{"compound": "YInWO6", "space_group": "P42nm", "method": "r2SCAN meta-GGA", "remark": "signs depend on the cell's orientation", "piezoelectric charge coefficient d15 [pC/N]": 5.1, "piezoelectric charge coefficient d31 [pC/N]": 1.6, "piezoelectric charge coefficient d33 [pC/N]": -1.1}
{"compound": "Bi14Mo5O36", "space_group": "#5", "method": "r2SCAN meta-GGA", "remark": "signs depend on the cell's orientation", "piezoelectric charge coefficient d14 [pC/N]": 7.4, "piezoelectric charge coefficient d16 [pC/N]": 7.8, "piezoelectric charge coefficient d21 [pC/N]": 4.2, "piezoelectric charge coefficient d22 [pC/N]": 7.5, "piezoelectric charge coefficient d23 [pC/N]": -2.4, "piezoelectric charge coefficient d25 [pC/N]": -2.4}
{"compound": "Sn2IF3", "space_group": "#20", "method": "r2SCAN meta-GGA", "remark": "signs depend on the cell's orientation", "piezoelectric charge coefficient d14 [pC/N]": -13.1, "piezoelectric charge coefficient d25 [pC/N]": -1.4, "piezoelectric charge coefficient d36 [pC/N]": 7.8}
{"compound": "Ca2Mn2Si4O11(OH)4·2H2O", "space_group": "#5", "method": "r²SCAN+U and HSE06", "remark": "signs depend on the cell's orientation", "piezoelectric charge coefficient d34 [pC/N]": 3.3, "piezoelectric charge coefficient d36 [pC/N]": -1.3}
{"compound": "Bi2GeO5", "space_group": "#8", "method": "r2SCAN meta-GGA", "remark": "signs depend on the cell's orientation", "piezoelectric charge coefficient d11 [pC/N]": -21.8, "piezoelectric charge coefficient d12 [pC/N]": -16.0, "piezoelectric charge coefficient d13 [pC/N]": 40.0, "piezoelectric charge coefficient d15 [pC/N]": 8.4, "piezoelectric charge coefficient d24 [pC/N]": -184, "piezoelectric charge coefficient d26 [pC/N]": 21.8}
{"compound": "TaPtGa", "space_group": "#216", "method": "r2SCAN meta-GGA", "remark": "signs depend on the cell's orientation", "piezoelectric charge coefficient d14 [pC/N]": 2.5}
{"compound": "ordered AgAlSe0.5S1.5", "space_group": "#5", "method": "r2SCAN meta-GGA", "remark": "signs depend on the cell's orientation", "piezoelectric charge coefficient d34 [pC/N]": -9.7, "piezoelectric charge coefficient d36 [pC/N]": -9.1}
{"compound": "MgBeO2", "space_group": "Pna21", "method": "r2SCAN meta-GGA", "remark": "signs depend on the cell's orientation", "piezoelectric charge coefficient d15 [pC/N]": -5.6, "piezoelectric charge coefficient d24 [pC/N]": -3.3, "piezoelectric charge coefficient d31 [pC/N]": -3.4, "piezoelectric charge coefficient d32 [pC/N]": -6.3, "piezoelectric charge coefficient d33 [pC/N]": 10.8}
{"compound": "rhombohedral CsGeI3", "method": "r²SCAN+rVV10 and r²SCAN", "remark": "signs depend on the cell's orientation", "piezoelectric charge coefficient d15 [pC/N]": -54.7, "piezoelectric charge coefficient d22 [pC/N]": 1.2, "piezoelectric charge coefficient d31 [pC/N]": -1.0, "piezoelectric charge coefficient d33 [pC/N]": -31.3}
{"compound": "ScTi2O5", "space_group": "#9", "method": "r²SCAN+U and HSE06", "remark": "signs depend on the cell's orientation", "piezoelectric charge coefficient d11 [pC/N]": -1.0, "piezoelectric charge coefficient d12 [pC/N]": -0.8, "piezoelectric charge coefficient d13 [pC/N]": 1.0, "piezoelectric charge coefficient d15 [pC/N]": -0.9, "piezoelectric charge coefficient d24 [pC/N]": 1.1, "piezoelectric charge coefficient d26 [pC/N]": -4.7}
{"compound": "Gd7YO12", "space_group": "I212121", "method": "r²SCAN and HSE06", "remark": "signs depend on the cell's orientation", "piezoelectric charge coefficient d14 [pC/N]": 0.0, "piezoelectric charge coefficient d25 [pC/N]": 0.0, "piezoelectric charge coefficient d36 [pC/N]": 0.1}
{"compound": "YWN3", "space_group": "#40", "method": "r2SCAN meta-GGA", "remark": "signs depend on the cell's orientation", "piezoelectric charge coefficient d15 [pC/N]": -7.9, "piezoelectric charge coefficient d24 [pC/N]": 9.1, "piezoelectric charge coefficient d31 [pC/N]": -3.1, "piezoelectric charge coefficient d32 [pC/N]": 2.8, "piezoelectric charge coefficient d33 [pC/N]": -1.4}